- (001) La<sub>5</sub>W<sub>2</sub>O<sub>12</sub> surface (space group C2/m): r²SCAN+U+rVV10 (remark: may be polar) E<sub>surf</sub> 1.3 J m-2
- TlGaO2 (space group Ima2), (310) surface: r2SCAN E<sub>surf</sub> 0.8 J m-2
- SmMnSi2 (space group Cmcm), (150) surface: r2SCAN E<sub>surf</sub> 1.2 J m-2
- TiNiRh2 (space group P42/mmc), (111) surface, no spin: r2SCAN E<sub>surf</sub> 2.6 J m-2
- (111) LaBiO<sub>4</sub> surface (space group P2/c): r2SCAN E<sub>surf</sub> 0.8 J m-2
- (101) BaHgS<sub>2</sub> surface (space group Pmc2<sub>1</sub>): r²SCAN+rVV10 E<sub>surf</sub> 0.6 J m-2
- (100) Ba<sub>4</sub>Zn<sub>4</sub>Ge<sub>19</sub> surface (space group I-42m): r2SCAN E<sub>surf</sub> 0.7 J m-2
- CuSe (copper(II) selenide) (space group P-3m1), (0001) face: r2SCAN E<sub>surf</sub> 0.2 J m-2
- LaScO3 (space group P63/mmc), (10-11) surface: r2SCAN E<sub>surf</sub> 0.9 J m-2
- (010) Sc<sub>4</sub>Zr<sub>9</sub>S<sub>24</sub> surface (space group C2/m): r2SCAN E<sub>surf</sub> 0.7 J m-2
- (211) η-Nb<sub>3</sub>Ni<sub>2</sub>Si surface, spin-paired calculation: r2SCAN E<sub>surf</sub> 2.6 J m-2
- Fe3Ge (space group Fm-3m), (331) surface: r2SCAN (remark: perhaps lowered by a distortion) E<sub>surf</sub> 1.7 J m-2